Simulation summary

PBEsol run on WMo2O6 in P42/mnm, (100) surface, 7.4 Å film finished: DOS within ~0.2 eV of EF = 0.410 states/eV per atom
r2SCAN run on MgHfBi in P4/nmm, (100) surface, 10.8 Å film finished: average nearest-neighbor distance = 2.999 Å, film thickness measured between the outermost atomic centers = 9.216 Å, shortest interatomic contact = 2.965 Å
OFR2 run on Ag2Al in No. 8, Al_Ag[0] (site 4 of 4), 36-atom host supercell, Al-rich regime (remark: doubtful: it includes the strain energy of another functional's geometry) finished: energy of formation = 0.04 eV
r2SCAN run on Y3Ag8 in No. 12 finished: DOS within ~0.4 eV of EF = 0.459 states/eV per atom